DFT results

compound & symmetry & system & method & remark & result & experimental value \\
\hline
intermetallic TiV5 & #12 & Zr replacing Ti, 1 in 4 & DFT-r2SCAN & - & lattice constant a 4.359 Å; lattice constant b 12.80 Å; lattice constant c 3.038 Å; mean distance from the doped site to its 14 nearest neighbours 2.900 Å; change in volume per atom 1.739 % & - \\
(100) Sr3SeTe2 surface & #71 & 9.1 Å film & DFT-HSE06 & - & mean distance to the nearest neighbour 3.111 Å; distance between the film's outermost nuclei 7.217 Å; shortest distance between two atoms 2.995 Å & - \\
Sc2AuGa3 & P3m1 & neutral Sc interstitial, 36-atom cell & DFT-r2SCAN & - & largest shift of a host atom 0.578 Å & - \\
tin(IV) sulfide & #166 & 2D sheet, 3 layers & TASK & - & electron affinity 4.86 eV & SnS2 (P-3m1): electron affinity 4.24 eV \\
Fe2Pd6Au & Fmmm & neutral Pd vacancy (next to 2 Au, 2 Fe and 8 Pd), 27-atom cell, from the pure elements & DFT-r2SCAN & - & formation energy 1.34 eV & - \\
anatase titania & #141 & La replacing Ti, 1 in 10 & r2SCAN+rVV10 & - & net spin moment of the cell 1 μB; largest spin moment on one atom 0.201 μB & - \\
intermetallic MgPdGa & #187 & neutral missing Pd atom, 36-atom cell, from the pure elements & r2SCAN+SOC & - & formation energy 2.08 eV & - \\
ordered Hf0.5Zr0.5Cl4 & #3 & - & rev-vdW-DF2 & - & formation energy -1.99 eV per atom & - \\
(010) GaAl2As2Sb surface & #44 & 12.4 Å film & r2SCAN+D3(BJ)-ATM & - & electron affinity 4.00 eV & - \\
Hg2Zn3S4Se & #8 & P replacing S (site 3 of 4), 1 in 20 & r2SCAN+D3(BJ)-ATM+SOC & doubtful: it includes the strain energy of another functional's geometry & substitution energy 2.03 eV & - \\
intermetallic V3Cu2 & #139 & - & DFT-r2SCAN & - & density of states within about 0.2 eV of the Fermi level 0.698 states/eV per atom & - \\
SmRh2Ge2 & I4/mmm & (100) surface, 4.1 Å film & DFT-PBEsol & - & net magnetic moment 1.15 μB per atom & - \\